Simulation summary

HSE06@PBE gives CsKSnCl₆ (P4₂/mmc, tetragonal) a calculated band gap of 3.9 eV.
PET-OMAD-S+D3(BJ) (machine-learned potential) gives BiNbC₂ (P6₃mc, hexagonal) (remark: doubtful: it relaxed to a cell whose proportions differ from the given one's by over 8%) a lowest optical phonon at the zone centre (negative if imaginary) of -36.82 cm⁻¹.
PBE predicts that a sheet of Sc2Se2Te has an ionization potential of 5.6 eV.
PW91 predicts that Mn₂Pt₂GaBi (R3m, rhombohedral) (ferromagnetic order) has a density of states within about 0.4 eV of the Fermi level of 0.606 states/eV per atom, a spin polarisation near the Fermi level of -11.56 % and a largest spin moment on one atom of 3.801 μB.